Relaxed structures from a DFT study of the Ir vacancy at the 1/2⟨110⟩ 60° dislocation in Ir (Fm-3m)

They can include metastable forms and reference structures, such as a clean host or a free molecule. Learned potentials proposed many of the starting structures, and made any amorphous part.

The defect in the dipole's cell (Ir629), relaxed in PBEsol with the first 423 atoms held:
629
Lattice="41.2196 0 -0.6772 1.2199 26.5685 0.7014 0 0 8.1259" pbc="T T T"
Ir 29.19 1.041 -0.292
Ir 24.336 1.26 -0.314
Ir 35.643 3.057 -0.193
Ir 30.854 3.17 -0.224
Ir 26.027 3.374 -0.24
Ir 32.51 5.323 -0.163
Ir 27.737 5.492 -0.171
Ir 22.82 5.698 -0.175
Ir 40.429 3.069 -0.131
Ir 37.247 5.254 -0.142
Ir 34.148 7.5 -0.118
Ir 38.822 7.468 -0.115
Ir 29.502 7.641 -0.119
Ir 24.94 7.872 -0.109
Ir 20.484 8.04 -0.073
Ir 26.536 10.019 -0.053
Ir 16.011 7.983 0.024
Ir 21.998 10.23 -0.01
Ir 28.119 12.183 -0.007
Ir 23.564 12.403 0.025
Ir 17.475 10.246 0.074
Ir 19.005 12.484 0.07
Ir 25.146 14.57 0.064
Ir 15.953 14.682 0.139
Ir 20.551 14.695 0.09
Ir 22.118 16.889 0.12
Ir 12.946 10.178 0.213
Ir 14.444 12.432 0.158
Ir 11.351 14.57 0.23
Ir 23.715 19.074 0.159
Ir 25.382 21.24 0.206
Ir 11.497 7.925 0.259
Ir 9.859 12.287 0.304
Ir 27.056 23.379 0.269
Ir 28.732 25.497 0.338
Ir 23.893 25.694 0.313
Ir 8.376 9.992 0.387
Ir 5.27 12.09 0.448
Ir 6.76 14.384 0.36
Ir 2.274 7.549 0.544
Ir 6.922 7.704 0.468
Ir 3.773 9.811 0.503
Ir 2.463 0.949 0.604
Ir 3.997 3.19 0.607
Ir 0.762 5.301 0.563
Ir 5.506 5.436 0.586
Ir 7.292 1.122 0.678
Ir 8.803 3.365 0.669
Ir 10.305 5.602 0.677
Ir 12.145 1.304 0.775
Ir 17.028 1.386 0.948
Ir 13.699 3.519 0.879
Ir 21.9 1.357 1.022
Ir 18.641 3.585 1.041
Ir 26.766 1.15 1.052
Ir 33.252 3.097 1.143
Ir 28.447 3.265 1.122
Ir 23.597 3.489 1.104
Ir 15.245 5.711 1.092
Ir 38.034 3.048 1.187
Ir 34.88 5.274 1.2
Ir 39.614 5.263 1.228
Ir 30.131 5.398 1.186
Ir 25.317 5.599 1.183
Ir 20.22 5.746 1.175
Ir 36.484 7.469 1.239
Ir 41.159 7.496 1.235
Ir 31.819 7.558 1.235
Ir 27.206 7.746 1.238
Ir 18.258 8.008 1.315
Ir 22.705 7.995 1.259
Ir 28.818 9.905 1.289
Ir 24.265 10.141 1.319
Ir 19.733 10.259 1.379
Ir 25.842 12.299 1.363
Ir 21.284 12.469 1.398
Ir 22.851 14.649 1.43
Ir 6.988 25.452 1.382
Ir 13.752 7.978 1.495
Ir 15.216 10.219 1.49
Ir 16.726 12.467 1.462
Ir 13.652 14.636 1.533
Ir 18.251 14.704 1.465
Ir 24.428 16.827 1.468
Ir 15.171 16.891 1.512
Ir 19.802 16.921 1.481
Ir 12.038 19.034 1.535
Ir 26.037 19 1.513
Ir 16.707 19.131 1.51
Ir 21.382 19.122 1.511
Ir 8.789 21.141 1.481
Ir 13.537 21.285 1.504
Ir 18.272 21.353 1.531
Ir 10.291 23.387 1.456
Ir 15.081 23.522 1.514
Ir 11.82 25.629 1.454
Ir 12.154 12.372 1.579
Ir 9.054 14.484 1.645
Ir 10.546 16.768 1.584
Ir 7.398 18.868 1.626
Ir 23.007 21.306 1.554
Ir 24.653 23.467 1.613
Ir 19.867 23.557 1.579
Ir 16.652 25.742 1.564
Ir 21.483 25.749 1.647
Ir 9.222 7.81 1.74
Ir 10.664 10.097 1.656
Ir 7.565 12.187 1.735
Ir 26.309 25.604 1.682
Ir 6.079 9.893 1.807
Ir 1.602 3.119 1.934
Ir 3.131 5.362 1.928
Ir 4.603 7.618 1.871
Ir 4.875 1.031 1.997
Ir 6.399 3.274 1.99
Ir 7.892 5.521 1.958
Ir 9.719 1.218 2.072
Ir 11.224 3.461 2.081
Ir 14.583 1.353 2.225
Ir 19.468 1.397 2.347
Ir 16.165 3.555 2.34
Ir 12.782 5.647 2.277
Ir 29.19 1.041 2.416
Ir 24.336 1.26 2.395
Ir 21.138 3.581 2.435
Ir 35.643 3.057 2.515
Ir 30.854 3.17 2.485
Ir 26.027 3.374 2.469
Ir 32.51 5.323 2.546
Ir 27.737 5.492 2.538
Ir 17.706 5.741 2.507
Ir 22.82 5.698 2.534
Ir 40.429 3.069 2.577
Ir 37.247 5.254 2.567
Ir 34.148 7.5 2.59
Ir 38.822 7.468 2.594
Ir 29.502 7.641 2.589
Ir 24.94 7.872 2.6
Ir 20.484 8.04 2.636
Ir 16.011 7.983 2.732
Ir 26.536 10.019 2.656
Ir 21.998 10.23 2.698
Ir 28.119 12.183 2.702
Ir 23.564 12.403 2.733
Ir 4.559 25.355 2.693
Ir 17.475 10.246 2.783
Ir 19.005 12.484 2.778
Ir 25.146 14.57 2.772
Ir 15.953 14.682 2.848
Ir 20.551 14.695 2.799
Ir 17.486 16.921 2.847
Ir 22.118 16.889 2.828
Ir 11.166 21.22 2.848
Ir 7.888 23.301 2.78
Ir 12.688 23.464 2.837
Ir 9.407 25.544 2.772
Ir 12.946 10.178 2.922
Ir 14.444 12.432 2.867
Ir 11.351 14.57 2.938
Ir 12.857 16.839 2.896
Ir 9.711 18.96 2.923
Ir 14.371 19.093 2.871
Ir 19.045 19.142 2.863
Ir 23.715 19.074 2.867
Ir 25.382 21.24 2.915
Ir 15.905 21.333 2.87
Ir 20.639 21.343 2.898
Ir 17.475 23.554 2.904
Ir 14.233 25.7 2.857
Ir 11.497 7.925 2.968
Ir 9.859 12.287 3.013
Ir 8.244 16.68 2.993
Ir 27.056 23.379 2.977
Ir 22.258 23.529 2.953
Ir 28.732 25.497 3.046
Ir 23.893 25.694 3.022
Ir 19.07 25.762 2.969
Ir 8.376 9.992 3.096
Ir 6.76 14.384 3.069
Ir 6.922 7.704 3.177
Ir 3.773 9.811 3.212
Ir 5.27 12.09 3.156
Ir 2.463 0.949 3.312
Ir 3.997 3.19 3.316
Ir 0.762 5.301 3.272
Ir 5.506 5.436 3.295
Ir 2.274 7.549 3.253
Ir 7.292 1.122 3.386
Ir 8.803 3.365 3.377
Ir 10.305 5.602 3.386
Ir 12.145 1.304 3.484
Ir 13.699 3.519 3.587
Ir 17.028 1.386 3.657
Ir 21.9 1.357 3.731
Ir 18.641 3.585 3.749
Ir 26.766 1.15 3.761
Ir 28.447 3.265 3.831
Ir 23.597 3.489 3.813
Ir 15.245 5.711 3.801
Ir 38.034 3.048 3.895
Ir 33.252 3.097 3.852
Ir 34.88 5.274 3.908
Ir 39.614 5.263 3.937
Ir 30.131 5.398 3.894
Ir 25.317 5.599 3.892
Ir 20.22 5.746 3.883
Ir 36.484 7.469 3.947
Ir 41.159 7.496 3.944
Ir 31.819 7.558 3.943
Ir 27.206 7.746 3.947
Ir 18.258 8.008 4.023
Ir 22.705 7.995 3.968
Ir 28.818 9.905 3.998
Ir 24.265 10.141 4.028
Ir 19.733 10.259 4.088
Ir 25.842 12.299 4.071
Ir 21.284 12.469 4.106
Ir 22.851 14.649 4.139
Ir 6.988 25.452 4.091
Ir 13.752 7.978 4.203
Ir 15.216 10.219 4.199
Ir 16.726 12.467 4.17
Ir 13.652 14.636 4.241
Ir 18.251 14.704 4.174
Ir 24.428 16.827 4.177
Ir 15.171 16.891 4.221
Ir 19.802 16.921 4.19
Ir 12.038 19.034 4.244
Ir 26.037 19 4.222
Ir 16.707 19.132 4.218
Ir 21.382 19.122 4.219
Ir 8.789 21.141 4.19
Ir 13.537 21.285 4.213
Ir 18.272 21.353 4.239
Ir 10.291 23.387 4.164
Ir 15.081 23.522 4.222
Ir 11.82 25.629 4.163
Ir 12.154 12.372 4.288
Ir 10.546 16.768 4.292
Ir 7.398 18.868 4.335
Ir 23.007 21.306 4.263
Ir 24.653 23.467 4.322
Ir 19.867 23.557 4.287
Ir 16.652 25.742 4.273
Ir 9.222 7.81 4.449
Ir 10.664 10.097 4.365
Ir 7.565 12.187 4.444
Ir 9.054 14.484 4.353
Ir 26.309 25.604 4.39
Ir 21.483 25.749 4.355
Ir 6.079 9.893 4.516
Ir 1.602 3.119 4.642
Ir 3.131 5.362 4.637
Ir 4.603 7.618 4.579
Ir 4.875 1.031 4.705
Ir 6.399 3.274 4.699
Ir 7.892 5.521 4.667
Ir 9.719 1.218 4.78
Ir 11.224 3.461 4.79
Ir 14.583 1.353 4.933
Ir 16.165 3.555 5.048
Ir 12.782 5.647 4.985
Ir 29.19 1.041 5.125
Ir 24.336 1.26 5.103
Ir 19.468 1.397 5.056
Ir 21.138 3.581 5.144
Ir 35.643 3.057 5.224
Ir 30.854 3.17 5.194
Ir 26.027 3.374 5.178
Ir 27.737 5.492 5.246
Ir 17.706 5.741 5.216
Ir 22.82 5.698 5.243
Ir 40.429 3.069 5.286
Ir 32.51 5.323 5.254
Ir 37.247 5.254 5.275
Ir 34.148 7.5 5.299
Ir 38.822 7.468 5.302
Ir 29.502 7.641 5.298
Ir 24.94 7.872 5.308
Ir 20.484 8.04 5.344
Ir 16.011 7.983 5.441
Ir 26.536 10.019 5.365
Ir 21.998 10.23 5.407
Ir 28.119 12.183 5.411
Ir 23.564 12.403 5.442
Ir 4.559 25.355 5.402
Ir 17.475 10.246 5.492
Ir 19.005 12.484 5.487
Ir 25.146 14.57 5.481
Ir 20.551 14.695 5.508
Ir 22.118 16.889 5.537
Ir 7.888 23.301 5.489
Ir 12.688 23.464 5.546
Ir 9.407 25.544 5.481
Ir 12.946 10.178 5.63
Ir 14.444 12.432 5.576
Ir 11.351 14.57 5.647
Ir 15.953 14.682 5.556
Ir 12.857 16.839 5.605
Ir 17.486 16.921 5.556
Ir 9.711 18.96 5.631
Ir 14.371 19.093 5.58
Ir 19.045 19.142 5.572
Ir 23.715 19.074 5.576
Ir 11.166 21.22 5.557
Ir 25.382 21.24 5.623
Ir 15.905 21.333 5.579
Ir 20.639 21.343 5.607
Ir 17.475 23.554 5.613
Ir 14.233 25.7 5.565
Ir 11.497 7.925 5.676
Ir 9.859 12.287 5.722
Ir 8.244 16.68 5.702
Ir 27.056 23.379 5.686
Ir 22.258 23.529 5.662
Ir 23.893 25.694 5.73
Ir 19.07 25.762 5.678
Ir 8.376 9.992 5.804
Ir 6.76 14.384 5.778
Ir 28.732 25.497 5.755
Ir 6.922 7.704 5.885
Ir 3.773 9.811 5.921
Ir 5.27 12.09 5.865
Ir 2.463 0.949 6.021
Ir 3.997 3.19 6.024
Ir 0.762 5.301 5.981
Ir 5.506 5.436 6.003
Ir 2.274 7.549 5.961
Ir 7.292 1.122 6.095
Ir 8.803 3.365 6.086
Ir 10.305 5.602 6.094
Ir 12.145 1.304 6.192
Ir 13.699 3.519 6.296
Ir 17.028 1.386 6.366
Ir 21.9 1.357 6.439
Ir 26.766 1.15 6.47
Ir 28.447 3.265 6.539
Ir 23.597 3.489 6.521
Ir 18.641 3.585 6.458
Ir 15.245 5.711 6.509
Ir 38.034 3.048 6.604
Ir 33.252 3.097 6.561
Ir 34.88 5.274 6.617
Ir 39.614 5.263 6.645
Ir 30.131 5.398 6.603
Ir 25.317 5.599 6.6
Ir 20.22 5.746 6.592
Ir 36.484 7.469 6.656
Ir 41.159 7.496 6.652
Ir 31.819 7.558 6.652
Ir 27.206 7.746 6.655
Ir 18.258 8.008 6.732
Ir 22.705 7.995 6.677
Ir 28.818 9.905 6.707
Ir 24.265 10.141 6.737
Ir 19.733 10.259 6.796
Ir 25.842 12.299 6.78
Ir 21.284 12.469 6.815
Ir 22.851 14.649 6.848
Ir 6.988 25.452 6.799
Ir 13.752 7.978 6.912
Ir 15.216 10.219 6.908
Ir 16.726 12.467 6.879
Ir 18.251 14.704 6.882
Ir 24.428 16.827 6.886
Ir 15.171 16.891 6.929
Ir 19.802 16.921 6.899
Ir 26.037 19 6.931
Ir 16.707 19.132 6.927
Ir 21.382 19.122 6.928
Ir 8.789 21.141 6.899
Ir 13.537 21.285 6.922
Ir 18.272 21.353 6.948
Ir 10.291 23.387 6.873
Ir 15.081 23.522 6.931
Ir 11.82 25.629 6.871
Ir 12.154 12.372 6.997
Ir 13.652 14.636 6.95
Ir 10.546 16.768 7.001
Ir 7.398 18.868 7.043
Ir 12.038 19.034 6.952
Ir 23.007 21.306 6.971
Ir 24.653 23.467 7.03
Ir 19.867 23.557 6.996
Ir 16.652 25.742 6.982
Ir 10.664 10.097 7.074
Ir 9.054 14.484 7.062
Ir 26.309 25.604 7.099
Ir 21.483 25.749 7.064
Ir 9.222 7.81 7.158
Ir 6.079 9.893 7.224
Ir 7.565 12.187 7.153
Ir 3.131 5.362 7.346
Ir 4.603 7.618 7.288
Ir 4.875 1.031 7.414
Ir 1.602 3.119 7.351
Ir 6.399 3.274 7.407
Ir 7.892 5.521 7.376
Ir 9.719 1.218 7.489
Ir 11.224 3.461 7.498
Ir 14.583 1.353 7.642
Ir 12.782 5.647 7.694
Ir 19.468 1.397 7.765
Ir 16.165 3.555 7.757
Ir 21.138 3.581 7.852
Ir 17.706 5.741 7.925
Ir 4.559 25.355 8.11
Ir 7.888 23.301 8.198
Ir 9.407 25.544 8.19
Ir 12.857 16.839 8.313
Ir 17.486 16.921 8.265
Ir 9.711 18.96 8.34
Ir 14.371 19.093 8.289
Ir 19.045 19.142 8.28
Ir 11.166 21.22 8.266
Ir 15.905 21.333 8.287
Ir 20.639 21.343 8.316
Ir 12.688 23.464 8.254
Ir 17.475 23.554 8.321
Ir 14.233 25.7 8.274
Ir 8.244 16.68 8.411
Ir 22.258 23.529 8.371
Ir 19.07 25.762 8.387
Ir 34.021 0.87 -0.26
Ir 38.842 0.85 -0.194
Ir 35.734 9.691 -0.086
Ir 40.367 9.699 -0.112
Ir 31.114 9.813 -0.073
Ir 37.292 11.902 -0.065
Ir 38.823 14.133 -0.057
Ir 40.314 16.398 -0.078
Ir 41.78 18.632 -0.062
Ir 32.697 11.997 -0.032
Ir 34.273 14.158 0.002
Ir 29.716 14.361 0.038
Ir 35.85 16.334 0.028
Ir 31.31 16.525 0.082
Ir 26.733 16.744 0.108
Ir 32.92 18.669 0.137
Ir 28.355 18.905 0.157
Ir 35.218 20.849 0.226
Ir 30.174 21.052 0.212
Ir 40.205 20.86 0.259
Ir 36.821 22.98 0.34
Ir 31.897 23.164 0.284
Ir 3.658 16.48 0.441
Ir 38.447 25.204 0.424
Ir 33.594 25.282 0.365
Ir 2.17 14.214 0.513
Ir 41.763 23.06 0.45
Ir 0.67 11.954 0.551
Ir 36.429 0.842 1.119
Ir 31.609 0.943 1.075
Ir 41.1 14.165 1.249
Ir 33.419 9.74 1.275
Ir 38.051 9.681 1.259
Ir 34.991 11.919 1.309
Ir 39.591 11.909 1.261
Ir 30.403 12.078 1.334
Ir 36.55 14.114 1.331
Ir 38.063 16.378 1.312
Ir 39.447 18.619 1.342
Ir 2.129 25.269 1.279
Ir 31.994 14.25 1.375
Ir 27.435 14.47 1.406
Ir 33.581 16.416 1.41
Ir 35.189 18.558 1.438
Ir 3.99 20.978 1.384
Ir 5.481 23.21 1.395
Ir 29.027 16.639 1.453
Ir 30.647 18.793 1.503
Ir 37.755 20.814 1.572
Ir 32.616 20.945 1.567
Ir 27.768 21.151 1.564
Ir 29.47 23.275 1.631
Ir 5.946 16.581 1.708
Ir 34.335 23.048 1.656
Ir 39.294 23.027 1.728
Ir 36.023 25.21 1.749
Ir 31.157 25.389 1.704
Ir 4.465 14.29 1.792
Ir 2.824 18.654 1.844
Ir 40.895 25.23 1.834
Ir 0.045 0.879 1.906
Ir 1.461 9.749 1.894
Ir 2.971 12.014 1.859
Ir 1.372 16.414 1.879
Ir 34.021 0.868 2.45
Ir 1.466 20.937 2.407
Ir 38.843 0.85 2.515
Ir 35.734 9.692 2.623
Ir 40.366 9.705 2.599
Ir 31.114 9.812 2.636
Ir 37.291 11.893 2.643
Ir 38.824 14.137 2.644
Ir 40.323 16.391 2.627
Ir 41.767 18.629 2.616
Ir 32.693 11.987 2.678
Ir 34.27 14.159 2.709
Ir 29.716 14.358 2.745
Ir 35.839 16.351 2.729
Ir 3.048 23.106 2.684
Ir 31.307 16.52 2.79
Ir 26.736 16.744 2.818
Ir 37.316 18.564 2.819
Ir 32.918 18.655 2.816
Ir 6.398 21.055 2.819
Ir 28.365 18.906 2.868
Ir 35.175 20.857 2.928
Ir 30.166 21.05 2.921
Ir 40.21 20.876 2.966
Ir 36.814 22.99 3.049
Ir 31.894 23.162 2.994
Ir 3.656 16.482 3.149
Ir 5.094 18.759 3.07
Ir 38.452 25.203 3.131
Ir 33.59 25.283 3.075
Ir 2.169 14.217 3.22
Ir 41.762 23.066 3.158
Ir 0.67 11.956 3.259
Ir 36.429 0.841 3.828
Ir 31.609 0.941 3.784
Ir 33.419 9.738 3.984
Ir 38.052 9.68 3.967
Ir 34.992 11.924 4.017
Ir 39.585 11.933 3.969
Ir 30.402 12.077 4.043
Ir 36.551 14.114 4.041
Ir 41.102 14.168 3.958
Ir 38.091 16.341 4.043
Ir 2.128 25.269 3.987
Ir 31.992 14.247 4.085
Ir 27.436 14.472 4.115
Ir 33.572 16.409 4.126
Ir 39.553 18.614 4.092
Ir 3.976 20.974 4.091
Ir 5.477 23.209 4.104
Ir 29.031 16.643 4.161
Ir 35.106 18.563 4.187
Ir 30.691 18.799 4.217
Ir 37.759 20.838 4.312
Ir 32.628 20.939 4.273
Ir 27.768 21.151 4.273
Ir 29.469 23.275 4.339
Ir 5.944 16.581 4.417
Ir 39.305 23.03 4.442
Ir 34.332 23.051 4.365
Ir 31.156 25.389 4.411
Ir 4.465 14.29 4.5
Ir 36.026 25.201 4.46
Ir 40.9 25.235 4.546
Ir 0.046 0.88 4.615
Ir 1.461 9.751 4.603
Ir 2.971 12.013 4.567
Ir 1.374 16.415 4.586
Ir 2.791 18.657 4.559
Ir 1.452 20.937 5.114
Ir 38.844 0.85 5.224
Ir 34.021 0.869 5.158
Ir 35.734 9.692 5.332
Ir 40.366 9.705 5.304
Ir 31.114 9.812 5.345
Ir 40.333 16.387 5.341
Ir 37.292 11.893 5.352
Ir 32.693 11.986 5.384
Ir 38.826 14.127 5.361
Ir 34.27 14.158 5.421
Ir 41.781 18.637 5.377
Ir 3.044 23.103 5.394
Ir 29.716 14.36 5.455
Ir 35.838 16.351 5.458
Ir 31.308 16.524 5.503
Ir 26.735 16.744 5.524
Ir 37.332 18.53 5.468
Ir 6.397 21.055 5.525
Ir 32.929 18.669 5.595
Ir 28.363 18.905 5.572
Ir 35.171 20.861 5.636
Ir 30.174 21.051 5.627
Ir 40.193 20.865 5.676
Ir 31.897 23.164 5.701
Ir 5.089 18.762 5.775
Ir 36.828 22.985 5.761
Ir 38.45 25.201 5.842
Ir 33.593 25.282 5.782
Ir 2.168 14.216 5.93
Ir 3.655 16.482 5.855
Ir 41.749 23.061 5.867
Ir 0.669 11.956 5.967
Ir 36.429 0.843 6.536
Ir 31.608 0.943 6.493
Ir 33.419 9.739 6.694
Ir 38.051 9.681 6.676
Ir 34.992 11.921 6.724
Ir 39.591 11.91 6.682
Ir 36.551 14.116 6.749
Ir 41.101 14.164 6.671
Ir 2.124 25.266 6.696
Ir 30.404 12.081 6.753
Ir 31.995 14.253 6.792
Ir 27.435 14.471 6.823
Ir 33.584 16.42 6.838
Ir 38.076 16.369 6.768
Ir 3.99 20.978 6.804
Ir 5.481 23.211 6.812
Ir 29.027 16.639 6.87
Ir 35.228 18.574 6.945
Ir 39.464 18.64 6.867
Ir 30.646 18.793 6.924
Ir 37.657 20.75 7.048
Ir 32.616 20.946 6.985
Ir 27.769 21.151 6.981
Ir 29.469 23.274 7.047
Ir 5.944 16.581 7.124
Ir 39.269 23.007 7.148
Ir 34.338 23.05 7.076
Ir 31.157 25.388 7.119
Ir 4.464 14.29 7.208
Ir 36.024 25.21 7.167
Ir 0.04 0.875 7.323
Ir 1.46 9.749 7.311
Ir 2.971 12.014 7.275
Ir 1.375 16.413 7.299
Ir 2.825 18.655 7.266
Ir 40.882 25.221 7.254
Ir 1.454 20.933 7.817
Ir 3.045 23.102 8.102
Ir 6.399 21.055 8.235
Ir 5.097 18.76 8.488
